Calculated properties

| Compound | Theory | Remark | Result |
|---|---|---|---|
| non-crystalline Co84B16 | DFT-r2SCAN | a learned potential made the glass | harmonic cV at 500 K 0.462 J/(g K); harmonic cV at 600 K 0.470 J/(g K) |
| (Ta2O5)0.378(TiO2)0.425(La2O3)0.197 glass | r²SCAN+rVV10 | a learned potential made the glass | harmonic cV at 500 K 0.410 J/(g K); harmonic cV at 600 K 0.424 J/(g K) |
| amorphous Ge5Te66Se29 | r²SCAN+rVV10 | a learned potential made the glass | harmonic cV at 500 K 0.223 J/(g K); harmonic cV at 600 K 0.223 J/(g K) |
| (SiO2)0.526(MgO)0.421(Li2O)0.053 glass | r²SCAN+rVV10 | a learned potential made the glass | harmonic cV at 500 K 1.05 J/(g K); harmonic cV at 600 K 1.11 J/(g K) |
| amorphous Al75Hf25 oxide | r²SCAN+rVV10 | a learned potential made the glass | harmonic cV at 100 K 0.157 J/(g K); harmonic cV at 150 K 0.262 J/(g K); harmonic cV at 200 K 0.354 J/(g K); harmonic cV at 250 K 0.428 J/(g K); harmonic cV at 300 K 0.486 J/(g K); harmonic cV at 400 K 0.564 J/(g K) |
| amorphous Al65Zr24Si11 oxide | r²SCAN+rVV10 | a learned potential made the glass | harmonic cV at 100 K 0.208 J/(g K); harmonic cV at 150 K 0.348 J/(g K); harmonic cV at 200 K 0.468 J/(g K); harmonic cV at 250 K 0.564 J/(g K); harmonic cV at 300 K 0.640 J/(g K); harmonic cV at 400 K 0.744 J/(g K) |
| (SnO2)0.788(In2O3)0.212 glass | r²SCAN+rVV10 | a learned potential made the glass | harmonic cV at 100 K 0.157 J/(g K); harmonic cV at 150 K 0.233 J/(g K); harmonic cV at 200 K 0.292 J/(g K); harmonic cV at 250 K 0.336 J/(g K); harmonic cV at 300 K 0.368 J/(g K); harmonic cV at 400 K 0.409 J/(g K) |
| Ge30Te9Se61 glass | r²SCAN+rVV10 | a learned potential made the glass | harmonic cV at 500 K 0.300 J/(g K); harmonic cV at 600 K 0.302 J/(g K) |
| amorphous Ti53Si32Cu15 | DFT-r2SCAN | a learned potential made the glass | harmonic cV at 500 K 0.543 J/(g K); harmonic cV at 600 K 0.551 J/(g K) |
| (SnO2)0.864(Ga2O3)0.136 glass | r²SCAN+rVV10 | a learned potential made the glass | harmonic cV at 500 K 0.465 J/(g K); harmonic cV at 600 K 0.481 J/(g K) |
| amorphous Si81H19 at 2.291 g/cm³ | r²SCAN+rVV10 | a learned potential made the glass | harmonic cV at 500 K 0.921 J/(g K); harmonic cV at 600 K 0.956 J/(g K) |
| W80N20 glass (at.%) | DFT-r2SCAN | a learned potential made the glass | harmonic cV at 100 K 0.0979 J/(g K); harmonic cV at 150 K 0.120 J/(g K); harmonic cV at 200 K 0.133 J/(g K); harmonic cV at 250 K 0.142 J/(g K); harmonic cV at 300 K 0.148 J/(g K); harmonic cV at 400 K 0.155 J/(g K) |
| amorphous Sn63In37 oxide | r²SCAN+rVV10 | a learned potential made the glass | harmonic cV at 500 K 0.431 J/(g K); harmonic cV at 600 K 0.444 J/(g K) |
| (GeO2)0.737(Nb2O5)0.17(TiO2)0.094 glass | r²SCAN+rVV10 | a learned potential made the glass; the cells have voids | harmonic cV at 500 K 0.610 J/(g K); harmonic cV at 600 K 0.635 J/(g K) |
| Si0.95Mg0.05O1.593N0.238 glass | r²SCAN+rVV10 | a learned potential made the glass; the cells have voids | harmonic cV at 500 K 0.972 J/(g K); harmonic cV at 600 K 1.04 J/(g K) |
| Sb39Te21Se40 glass | r²SCAN+rVV10 | a learned potential made the glass | harmonic cV at 500 K 0.233 J/(g K); harmonic cV at 600 K 0.234 J/(g K) |
| Ge31Sb11S58 glass | r²SCAN+rVV10 | a learned potential made the glass | harmonic cV at 500 K 0.440 J/(g K); harmonic cV at 600 K 0.445 J/(g K) |
| (In2O3)0.409(SnO2)0.485(Ga2O3)0.106 glass | r²SCAN+rVV10 | a learned potential made the glass | harmonic cV at 500 K 0.439 J/(g K); harmonic cV at 600 K 0.452 J/(g K) |
| amorphous Si89Al11 oxynitride with 35% N | r²SCAN+rVV10 | a learned potential made the glass | harmonic cV at 100 K 0.213 J/(g K); harmonic cV at 150 K 0.367 J/(g K); harmonic cV at 200 K 0.502 J/(g K); harmonic cV at 250 K 0.619 J/(g K); harmonic cV at 300 K 0.718 J/(g K); harmonic cV at 400 K 0.868 J/(g K) |
| amorphous C77Si17N6 at 2.705 g/cm³ | r²SCAN+rVV10 | a learned potential made the glass; the alloy has partly unmixed | harmonic cV at 100 K 0.141 J/(g K); harmonic cV at 150 K 0.292 J/(g K); harmonic cV at 200 K 0.449 J/(g K); harmonic cV at 250 K 0.598 J/(g K); harmonic cV at 300 K 0.735 J/(g K); harmonic cV at 400 K 0.960 J/(g K) |
| (In2O3)0.493(ZnO)0.507 glass | r²SCAN+rVV10 | a learned potential made the glass | harmonic cV at 500 K 0.447 J/(g K); harmonic cV at 600 K 0.458 J/(g K) |
| (SiO2)0.58(CaO)0.42 glass | r²SCAN+rVV10 | a learned potential made the glass | harmonic cV at 500 K 0.913 J/(g K); harmonic cV at 600 K 0.960 J/(g K) |
| (HfO2)0.78(WO3)0.22 glass | r²SCAN+rVV10 | a learned potential made the glass | harmonic cV at 100 K 0.122 J/(g K); harmonic cV at 150 K 0.177 J/(g K); harmonic cV at 200 K 0.221 J/(g K); harmonic cV at 250 K 0.254 J/(g K); harmonic cV at 300 K 0.279 J/(g K); harmonic cV at 400 K 0.311 J/(g K) |
| Hf0.65Zr0.35O1.021N0.653 glass | r²SCAN+rVV10 | a learned potential made the glass | harmonic cV at 500 K 0.343 J/(g K); harmonic cV at 600 K 0.354 J/(g K) |